Calculated properties

When La2Ir3Ge (R-3m) is calculated with r2SCAN, the shear modulus is 33.1 GPa, the Young modulus is 92.8 GPa, the Poisson's ratio (μ) is 0.40, the crystallographic density D_x is 13.4 g/cm³, the modulus of hydrostatic compression is 157 GPa and the A^U is 11. We ran r2SCAN on Ba2CaWN4 (Fddd) and found that its shear modulus is 41.3 GPa, its Young modulus is 106 GPa, its Poisson's ratio (μ) is 0.29, its crystallographic density D_x is 6.30 g/cm³, its modulus of hydrostatic compression is 83.2 GPa and its A^U is 0.16. We ran r2SCAN on Zr2InGa (P4/mmm) and found that its shear modulus is 55.0 GPa, its Young modulus is 141 GPa, its Poisson's ratio (μ) is 0.28, its crystallographic density D_x is 7.51 g/cm³, its modulus of hydrostatic compression is 106 GPa and its A^U is 0.99. We ran r2SCAN on SrY2TiN4 (Cmcm) and found that its shear modulus is 71.9 GPa, its Young modulus is 183 GPa, its Poisson's ratio (μ) is 0.27, its crystallographic density D_x is 5.00 g/cm³, its modulus of hydrostatic compression is 132 GPa and its A^U is 0.66. We ran r2SCAN on NiPt2Cu (R-3m) and found that its shear modulus is 86.0 GPa, its Young modulus is 228 GPa, its Poisson's ratio (μ) is 0.33, its crystallographic density D_x is 15.7 g/cm³, its modulus of hydrostatic compression is 219 GPa and its A^U is 0.71. When La14YAl (P4/mmm) is calculated with r2SCAN, the shear modulus is 15.6 GPa, the Young modulus is 39.1 GPa, the Poisson's ratio (μ) is 0.25, the crystallographic density D_x is 6.12 g/cm³, the modulus of hydrostatic compression is 26.2 GPa and the A^U is 0.96. When Y2NiZn2 (C2/m) is calculated with r2SCAN, the shear modulus is 17.8 GPa, the Young modulus is 49.4 GPa, the Poisson's ratio (μ) is 0.39, the crystallographic density D_x is 6.04 g/cm³, the modulus of hydrostatic compression is 74.1 GPa and the A^U is 8.4. We ran r2SCAN on BaSeO3 (P21/m) and found that its shear modulus is 26.6 GPa, its Young modulus is 67.8 GPa, its Poisson's ratio (μ) is 0.28, its crystallographic density D_x is 5.02 g/cm³, its modulus of hydrostatic compression is 48.3 GPa and its A^U is 0.64. When Na6ZnS4 (P63mc) is calculated with r2SCAN, the shear modulus is 16.2 GPa, the Young modulus is 41.9 GPa, the Poisson's ratio (μ) is 0.30, the crystallographic density D_x is 2.34 g/cm³, the modulus of hydrostatic compression is 34.1 GPa and the A^U is 0.07. When Ca3ScPd4 (P4/mmm) is calculated with r2SCAN, the shear modulus is 26.5 GPa, the Young modulus is 70.5 GPa, the Poisson's ratio (μ) is 0.33, the crystallographic density D_x is 5.96 g/cm³, the modulus of hydrostatic compression is 69.6 GPa and the A^U is 0.10. When HfMoIr6 (P4/mmm) is calculated with r2SCAN, the shear modulus is 214 GPa, the Young modulus is 527 GPa, the Poisson's ratio (μ) is 0.23, the crystallographic density D_x is 19.9 g/cm³, the modulus of hydrostatic compression is 329 GPa and the A^U is 0.26. When Ba2NiPdO5 (Cmc21) is calculated with r2SCAN+U, the shear modulus is 37.4 GPa, the Young modulus is 98.0 GPa, the Poisson's ratio (μ) is 0.31, the crystallographic density D_x is 6.36 g/cm³, the modulus of hydrostatic compression is 81.1 GPa and the A^U is 0.83.